Calculated properties

surface reaction BHCl$_2$_ads → BCl$_2$_ads + H_ads on single-crystal Mo(321); rev-vdW-DF2 (remark: this method missed its lab check; a reactant or product has no intact minimum); activation energy (E$_a$) relative to the adsorbed reactant state 0.59 eV; transition-state energy relative to the gas-phase reactant -1.92 eV
step with initial state cyclo[CCCH(O)CHCHCH]* and final state CCHCHCHCH(C)O* on Ru (10$\bar{1}$1); RPBE//rev-vdW-DF2; activation energy (E$_a$) relative to the adsorbed reactant state 0.97 eV